F interstitial in a stack of monoclinic HfO$_{2}$(001) between two Ti$_{3}$AlC(001) electrodes, N = 7.5×10¹³ cm⁻², inside the electrode at 4.1 Å from interface 1 by r2SCAN meta-GGA (remark: one site in one model) => length of the F atom's shortest bond, to Al 1.9 Å, Bader charge of the F atom -0.99 e